an α-In2Se3-type monolayer of Al2SSe2 (Se-Al-S-Al-Se from the bottom), in a form that is polar, but stacked as AbBaC, on the polar form's lattice by LDA (remark: not checked against measurements) -> E − E_polar 9.71 meV per 5-atom cell